Simulation summary

Calculations on a free-standing (101) slab of tetragonal (P42/nmc) Hf0.5Zr0.5O2 with 5 cation layers (hkl for a 3.6 × 3.6 × 5.2 Å cell, Hf/Zr planes alternating, 2 × (O → NH) per face per 45 Å²) with r2SCAN on r2SCAN+rVV10 geometries (remark: not checked against measurements; the bare film is only metastable) yield an energy change from the bare film (per O replaced by NH, taking up NH3 and giving off H2O, negative if favorable) of 1.022 eV. With HSE06 on r2SCAN+rVV10 geometries, we obtain for a free-standing (001) film of 6 cation layers cut from tetragonal (P42/nmc) ZrO2 (indexed on a 3.6 × 3.6 × 5.2 Å cell, with 2 × (O replaced by NH) on each face per 26 Å² cell) (remark: not checked against measurements; the bare film is only metastable) an energy change from the bare film (per O replaced by NH, taking up NH3 and giving off H2O, negative if favorable) of 1.081 eV. With HSE06 on r2SCAN+rVV10 geometries, we obtain for a free-standing (101) film of 8 cation layers cut from polar orthorhombic (Pca21) HfO2 (polar axis c, with 1 × (O replaced by N on the positive face and H⁺ added on the negative face) per 36 Å² cell) (remark: not checked against measurements; the bare film is only metastable) an energy change from the bare film (per pair of charges put on the faces, taking up NH3 and giving off H2O, negative if favorable) of -0.048 eV.